DFT results

1. YSc2InN4 (space group No. 119), (100) surface, 9.3 Å thick: PBEsol electron affinity 2.78 eV
2. CoV2O6 (cobalt metavanadate) (space group No. 12), neutral fluorine at an interstitial site (F_i), supercell of 27 atoms: PBE calculated energy separation between the highest filled and lowest empty states 0.000 eV
3. Fe2Ni3 (space group No. 12), (100) surface, 10.7 Å thick: MACE-MPA-0 (machine-learned potential) surface energy γ 2.55 J m⁻²
4. PbBr2 (lead bromide) (space group No. 186), two-dimensional crystal, 1 monolayer: PBEsol ionization energy 6.77 eV